DFT results

GeBiTe<sub>2</sub> in C2/m, no. 12 by DFT (PBEsol) => E<sub>form</sub> -0.04 eV atom⁻¹
PdTaNbTe<sub>6</sub>, 2D slab by rVV10 (remark: doubtful: it includes the strain energy of another functional's geometry) => E<sub>form</sub> -0.10 eV atom⁻¹
W3Mn in R-3m by DFT (r2SCAN) (remark: doubtful: it includes the strain energy of another functional's geometry) => E<sub>form</sub> 0.17 eV atom⁻¹
In2GaAs3 in P3m1 by DFT (r2SCAN) (remark: doubtful: it includes the strain energy of another functional's geometry) => E<sub>form</sub> -0.39 eV atom⁻¹
PaN in P6<sub>3</sub>/mmc, no. 194 by rev-vdW-DF2 => E<sub>form</sub> -1.33 eV atom⁻¹
ScAl<sub>2</sub>P<sub>3</sub> in P-6m2, no. 187 by MS2 (remark: doubtful: it includes the strain energy of another functional's geometry) => E<sub>form</sub> -0.75 eV atom⁻¹
In<sub>3</sub>AlP<sub>2</sub>N<sub>2</sub> in Ima2, no. 46 by DFT (r2SCAN) => E<sub>form</sub> -0.27 eV atom⁻¹
Hf2SSe3 in C2 by DFT (PBEsol) => E<sub>form</sub> -1.00 eV atom⁻¹
Ba2LaTaO6 in C2/m by SevenNet-l3i5+D3(BJ) (machine-learned potential) => E<sub>form</sub> -3.18 eV atom⁻¹
Ta<sub>5</sub>TiC<sub>6</sub> in Pmmm, no. 47 by r2SCAN+rVV10 (remark: doubtful: it includes the strain energy of another functional's geometry) => E<sub>form</sub> -0.81 eV atom⁻¹
Mg<sub>17</sub>Gd<sub>2</sub>Tc<sub>4</sub> in I-42m, no. 121 by PBE+U => E<sub>form</sub> 0.12 eV atom⁻¹
WSnGe<sub>2</sub>O<sub>8</sub> in P2/m, no. 10 by DFT (PBE) => E<sub>form</sub> -1.52 eV atom⁻¹
Pd<sub>2</sub>GaAl<sub>3</sub> in Fmm2, no. 42 by DFT (PBE) (remark: doubtful: it includes the strain energy of another functional's geometry) => E<sub>form</sub> -0.47 eV atom⁻¹
MgSc<sub>2</sub>PbO<sub>6</sub> in Imm2, no. 44 by LAK (remark: doubtful: it includes the strain energy of another functional's geometry) => E<sub>form</sub> -2.74 eV atom⁻¹
WC-type HfN by DFT (LDA) (remark: doubtful: it includes the strain energy of another functional's geometry) => E<sub>form</sub> -1.81 eV atom⁻¹; vs measured: HfN (Fm-3m): formation enthalpy = -368.84 kJ/mol, or -1.9114 eV/atom (298 K)
La<sub>2</sub>Mn<sub>2</sub>N<sub>3</sub>Cl<sub>3</sub> in P-6m2, no. 187 by DFT (PBE) => E<sub>form</sub> -0.86 eV atom⁻¹
NbTa2ReTe8 in P3m1 by rev-vdW-DF2 => E<sub>form</sub> -0.22 eV atom⁻¹
Ti<sub>5</sub>Pt<sub>3</sub>Si<sub>8</sub> in Pm, no. 6 by PET-OMAD-S (machine-learned potential) => E<sub>form</sub> -0.68 eV atom⁻¹
Mg<sub>2</sub>TlGa in F-43m, no. 216 by PET-MAD-S 1.6 (machine-learned potential) => E<sub>form</sub> 0.09 eV atom⁻¹
SrPbF<sub>4</sub> in P4/nmm, no. 129 by PBE+D3(BJ) => E<sub>form</sub> -3.08 eV atom⁻¹
Ni3PdGe4 in Pm by PET-OMat-S (machine-learned potential) => E<sub>form</sub> -0.31 eV atom⁻¹
Hf2Pb3C3Sn2 in R3m by DFT (r2SCAN) (remark: doubtful: it includes the strain energy of another functional's geometry) => E<sub>form</sub> 0.91 eV atom⁻¹
Zn<sub>3</sub>Pt<sub>3</sub>Si<sub>2</sub> in Pmmm, no. 47 by DFT (LDA) => E<sub>form</sub> -0.40 eV atom⁻¹
Ga4TeSe2S in P3m1 by PET-MAD-S 1.6+D3(BJ) (machine-learned potential) => E<sub>form</sub> -0.63 eV atom⁻¹